Computed values

When Ra<sub>2</sub>ErMoO<sub>6</sub> (#225) is calculated with GGA-PBEsol, the magnetic moment per atom is 0.21 Bohr magnetons per atom.
When TaMo<sub>5</sub> (#65) is calculated with SevenNet-l3i5 (machine-learned potential) (remark: without LO-TO splitting), the maximum zone-center phonon frequency (no LO-TO splitting) is 214 cm⁻¹.